Simulation summary

compound & case & theory & remark & result \\
\hline
amorphous Al$_2$O$_3$ with 7.2 F atoms/nm² & C atom (bonded to 3 H and Al; one of 2 alike) of intact adsorbed AlMe2(OiPr), adsorption density 0.90 nm⁻² & r²SCAN ΔSCF on r²SCAN+rVV10 geometries & its lab check passed, but had no case like this; one small patch, and a learned potential made the glass; the surface is metastable, as it has a lower form; a bond of the surface opens & C 1s core-level binding energy (CLBE, from the surface's pre-adsorption vacuum level, aligned to one measured peak) 289.12 eV \\
chlorinated monoclinic HfO2(-111), with 2.3 terminal Cl and 6.9 bridging Cl per nm² & C atom (bonded to H and 2 O) of intact adsorbed HCOOH, coverage 0.76 per nm² & r²SCAN ΔSCF on r²SCAN+rVV10 geometries & its lab check passed, but had no case like this; less sure, as electrons probably drifted into a level that the hole pulls down & C 1s core-level binding energy (CLBE, from the surface's pre-adsorption vacuum level, aligned to one measured peak) 295.36 eV \\
α-cristobalite SiO$_2$ (101) with silanol number α$_{OH}$ = 4.9 nm⁻² (single silanols) & C atom (in CH5O3Si; bonded to 3 H and Si) of the adsorbed product of the step O-SiH2Me* + O3 → O-SiHMe(OOOH)* (earlier: SiH3Me binds at O-H and loses H as H2), adsorption density 0.61 nm⁻² & PBEsol ΔSCF on r²SCAN+rVV10 geometries & its lab check passed, but had no case like this; the product may have lower forms & C 1s core-level binding energy (CLBE, from the surface's pre-adsorption vacuum level, aligned to one measured peak) 289.91 eV \\
adsorbate-free Cu (111) facet & C atom (in C11H10Co2O5; bonded to H, C and 2 Co) of the adsorbed product of the step CCTBA → CO* + C11H10Co2O5* (CCTBA dissociates at its Co-C bond), adsorption density 1.14 nm⁻² & PBEsol ΔSCF on r²SCAN+rVV10 geometries & its lab check passed, but had no case like this; the product may have lower forms & C 1s core-level binding energy relative to E$_F$ (calibrated against one experimental peak) 283.95 eV \\
adsorbate-free Mo (110) facet & C atom (bonded to 3 H and Zn) of intact adsorbed ZnMe2, adsorption density 0.89 nm⁻² & r²SCAN ΔSCF on r²SCAN+rVV10 geometries & its lab check passed, but had no case like this; at best metastable, as a reacted form is lower & C 1s core-level binding energy relative to E$_F$ (calibrated against one experimental peak) 283.25 eV \\
hydroxylated monoclinic ZrO2(-111), with 4.5 bridging OH per nm² & C atom (bonded to 2 H and 2 C; one of 4 alike) of intact adsorbed HexSH, coverage 0.75 per nm² & HSE06 ΔSCF on r²SCAN+rVV10 geometries & its lab check passed, but had no case like this; at best metastable, as a reacted form is lower & C 1s core-level binding energy (CLBE, from the surface's pre-adsorption vacuum level, aligned to one measured peak) 289.83 eV \\
hydroxylated anatase TiO$_2$(001) at a terminal OH coverage of 4.7 nm⁻² & C atom (in C4H11O3Ti; bonded to 2 H, O and C; one of 2 alike) of the adsorbed product of the step O-Ti(OEt)3* + H2O → O-Ti(OH)(OEt)2* + EtOH (earlier: Ti(OEt)4 monomer binds at O-H and loses OEt as EtOH), adsorption density 0.78 nm⁻² & HSE06 ΔSCF on r²SCAN+rVV10 geometries & its lab check passed, but had no case like this; the real surface's full reconstruction is left out; the product may have lower forms & C 1s core-level binding energy (CLBE, from the surface's pre-adsorption vacuum level, aligned to one measured peak) 291.59 eV \\
Si0.5Ge0.5(100)-(2×1), with one H on each dimer atom & C atom (in CH3O; bonded to 3 H and O) of reacted HCHO (turned into CH3O (with H from the slab, on Si)), coverage 0.82 per nm² & HSE06 ΔSCF on r²SCAN+rVV10 geometries & one random arrangement of the alloy; other products may be lower & C 1s core-level binding energy (CLBE, from the surface's pre-adsorption vacuum level, aligned to one measured peak) 290.89 eV \\